Calculated properties

Compound & Space group & Method & Net moment [μB/atom] \\
\hline
GdNi(SO4)(OH)3 & Pnma & r2SCAN+U & 0.00 \\
Mn1 Pt2 Ti1 & No. 123 & DFT (r2SCAN) & 0.73 \\
V8Sn & I4/mmm & DFT (r2SCAN) & 0.00 \\
La3 Sc1 Si2 & No. 71 & DFT (r2SCAN) & 0.34 \\
Am1 O8 Rb1 W2 & No. 15 & DFT (r2SCAN) & 0.00 \\
Au1 Ba6 In2 N1 & No. 14 & DFT (r2SCAN) & 0.20 \\
Ag3 Br8 Na2 & No. 12 & r2SCAN+rVV10 & 0.08 \\
H2 I2 Ni1 & No. 12 & r2SCAN+U+rVV10 & 0.00 \\